Simulation summary

1. AlN(0001) with three F for every four top Al atoms, after adsorption of 8.0 HF per nm², 1.00 nm² cell: r²SCAN+rVV10 (remark: a rebuilt layer, which a real surface needn't reach; the polar slab has an unscreened field) mean length of the intact back bonds to Al before the modification (surface N bonded to 1 H of the added atoms) 1.886 Å